Ta diffusing along the (10-12)[1-210] STGB of hcp Ru by DFT-r2SCAN (remark: this method missed its lab check) -> migration barrier of the Ta_Ru–V_Ru complex in the [1-210] direction 2.48 eV, migration barrier of the Ta_Ru–V_Ru complex in the [10-1-1] direction 3.02 eV